Simulation summary

Calculations on an In atom (with a share of the trapped electrons; neighbours O at 2.07, 2.17 and 2.19 Å; nearest metal Ga at 2.66 Å; 1.62 Å from the defect) at an O vacancy (charge 0; the missing O was bonded to 1 In, 1 Ga and 1 Zn; nearest metals In at 1.6 Å, Ga at 1.7 Å, Zn at 2.2 Å, Zn at 3.0 Å and Ga at 3.6 Å) in InGaZnO4 (amorphous) with HSE06 on r2SCAN geometries (remark: such values missed their lab check, which had only other elements; a learned potential made the glass) yield a quadrupole coupling constant C_Q of ¹¹⁵In of 321 MHz and a quadrupolar asymmetry of 0.59.